Computed values

With r2SCAN shifted to the HSE06 gap, we obtain for Al2O3 (aluminium oxide) in Cmc21, #36 an onset of direct absorption at 1 per μm of 6.18 eV, a theoretical onset above band gap of 0.12 eV, an onset of direct absorption at 10 per μm of 7.80 eV, a direct absorption at 589 nm of 0.00 per μm and an efficiency of an ideal solar cell 0.5 μm thick by direct absorption of 0.0 %. Calculations on intermetallic TaV in Cmcm, #63 with DFT (r2SCAN) yield a plasma frequency of 2.93 eV, a rms Fermi velocity of 2.77 ×10⁵ m/s, a resistivity times mean free path of 17.5 ×10⁻¹⁶ Ω m², a lowest plasma frequency of 2.39 eV, a highest plasma frequency of 3.39 eV and a resistivity times mean free path along best axis of 14.1 ×10⁻¹⁶ Ω m². With DFT (r2SCAN), we obtain for Mg2NF in R-3m, #166 a field gradient Vzz (Mg) of 2.53 ×10²¹ V/m², a field gradient's asymmetry (Mg) of 0.00, a quadrupole coupling size (Mg) of 12.2 MHz, a highest NQR line (Mg) of 3.66 MHz, a field gradient Vzz (N) of 2.57 ×10²¹ V/m² and a field gradient's asymmetry (N) of 0.00. Calculations on Hf2BN in Cmcm, #63 with DFT (r2SCAN) yield a wavelength (dip in reflectance) of 470 nm and a reflectance (dip in reflectance) of 40 %. With hybrid DFT (HSE06), we obtain for C12H10Cd2N16 in P-1, #2 a theoretical least direct gap of 2.60 eV and a theoretical band gap with spin-orbit coupling of 2.57 eV. With DFT (r2SCAN), we obtain for the palladium gallium antimonide Pd6GaSb2 in P-62m, #189 an energy of formation of -0.54 eV/atom. Calculations on the chromium tin sulfide CrSnS2 in C2/m, #12 with DFT (r2SCAN) yield a states at Fermi level with spin-orbit coupling of 0.19 per eV per atom. With r2SCAN+rVV10, we obtain for Gd2NBr3 in P-1, #2 an electrons per atom (filled shells, Gd 5d) of 1.6, a band centre from the valence band top (filled shells, Gd 5d) of -2.24 eV, an electrons per atom (filled shells, Gd 4f) of 7.1, a band centre from the valence band top (filled shells, Gd 4f) of -3.53 eV, an electrons per atom (filled shells, N 2p) of 4.0 and a band centre from the valence band top (filled shells, N 2p) of -1.07 eV. With DFT (r2SCAN), we obtain for the calcium zinc germanide Ca2ZnGe2 in C2/m, #12 a volume of 22.1 Å³/atom. With DFT (r2SCAN), we obtain for LaRh2Ga in R-3m a states at the Fermi level of 0.43 per eV per atom. Calculations on K2VPN4 in I-4, #82 with DFT (r2SCAN) yield an electron density of states mass of 6.7 m_e, an effective density of conduction states at 300 K of 4.3e+20 per cm³, a distance to the next conduction band of 0.46 eV, a hole mass of 1.0 m_e, a hole density of states mass of 2.0 m_e and an effective density of valence states at 300 K of 7.1e+19 per cm³. With DFT (r2SCAN), we obtain for HfCoRhPt in Pmmm a permittivity at 633 nm (ε1) of 16 and a permittivity at 633 nm (ε2) of 25.